According to DFT (PBEsol), W substituting for Al at the Σ3 (112)[1-10] symmetric tilt grain boundary in CsCl-type RuAl (solute coverage 1.15 atoms/nm²) (remark: not checked against measurements) has an E_seg at the most stable site vs. the same site type in bulk RuAl (negative if bound) of -0.37 eV.